Computed values

1. ordered Ga$_{0.625}$Al$_{0.375}$As [R3m, No. 160], ordered R3m structure with 12% unlike-atom pairs: WC (remark: doubtful: it includes the strain energy of another functional's geometry) energy relative to the R3m order with 38% unlike pairs -0.691 meV/atom